First-principles data

Q: What does rMS-RPBEl give for a slab model of the (101) surface of Ca2LaAu2 (~8 Å thick, indexed on the ordered crystal's axes, outermost Ca replaced by Mg)?
A: The workfunction is 2.94 eV.

Q: What does r2SCAN meta-GGA give for In4GaN5 (space group #44)?
A: The E_f is -0.17 eV per atom.

Q: What does DFT (PBEsol) give for Ga5As2Sb3 (space group #8) (remark: doubtful: it relaxed to a cell whose proportions differ from the given one's by over 8%)?
A: The mean density of states in a window of roughly ±0.4 eV centred on EF is 0.051 states/eV per atom.

Task: estimate the DFT-LDA result for the (001) surface plane of ZnSi2O5 (space group #63) (9.7-Å-thick slab).
Answer: calculated band gap 2.91 eV

Task: estimate the HSE06 hybrid DFT result for the (100) surface of Ti5In2Sn (space group I4/mmm) (8.3 Å film).
Answer: calculated band gap 0.00 eV

Q: What does r2SCAN meta-GGA give for neutral interstitial Ti (Ti_i) in CuTi2O5 (space group #15) (32 atoms per supercell)?
A: The total spin moment ms of the cell is 0.000 μB and the largest atomic spin magnetic moment is 0.000 μB.

Task: estimate the r²SCAN+rVV10 result for BaSrRu2Te2O12 (space group C2).
Answer: E_f -1.75 eV per atom

Task: estimate the vdW-DF3-opt1 result for BiSb3O2S4 (space group Cm) (remark: doubtful: it includes the strain energy of another functional's geometry).
Answer: mixing energy relative to Bi2OS2 and Sb2OS2 in the C2/m structure 15.02 meV per atom

Q: What does DFT (PBEsol) give for the (100) surface plane of SrPd2Si2 (space group #139) (10.7-Å-thick slab)?
A: The mean density of states in a window of roughly ±0.2 eV centred on EF is 0.560 states/eV per atom.

Q: What does r²SCAN+D3(BJ) give for a neutral Te vacancy (site 2 of 2) in TiTe2 (space group P63mc) (24-atom cell, Te-rich)?
A: The formation energy is 2.82 eV.

Task: estimate the HSE06 hybrid DFT result for the (100) surface of FePtPdNi (space group I-4m2) (3.8 Å film).
Answer: mean density of states in a window of roughly ±0.2 eV centred on EF 0.360 states/eV per atom, spin polarization around the Fermi energy -29.86 % and largest atomic spin magnetic moment 3.681 μB

Q: What does r²SCAN+SOC give for the (11-20) surface of CuGeAsS (space group R3m) (7.6 Å film)?
A: The IP is 5.15 eV.

Task: estimate the r²SCAN+SOC result for Ca2Pd9Sb4 (space group #164) (remark: doubtful: it includes the strain energy of another functional's geometry).
Answer: E_f -0.58 eV per atom

Task: estimate the DFT-LDA result for Ni incorporated on the Fe sublattice (NiFe) (site 2 of 2) in Fe2CoPt3 (space group #123) (25% Ni substitution).
Answer: mean density of states in a window of roughly ±0.4 eV centred on EF 1.215 states/eV per atom, spin polarization around the Fermi energy -34.68 %, total spin moment ms of the cell 14.66 μB and largest atomic spin magnetic moment 2.790 μB

Q: What does PET-OMat-S+D3(BJ) (machine-learned potential) give for WMo4S10 (space group #8)?
A: The bulk modulus B is 58 GPa.

Task: estimate the HSE06 hybrid DFT result for the (100) surface of Cd3Hg2S4Se (space group I-4m2) (4.2 Å film).
Answer: IP 6.02 eV